Simulation summary

With DFT (PBEsol), we obtain for oxygen interstitial at the asymmetric Σ33 grain boundary (-2 -13 5)/(-3 -3 2) in body-centered cubic molybdenum, 33.6° misorientation (MLFF-screened site, rank 47 out of 90 counting from the most stable, areal solute concentration 0.72 atoms/nm²) (remark: not checked against measurements) a segregation energy from its most stable site in bulk Mo (negative if bound) of -0.96 eV.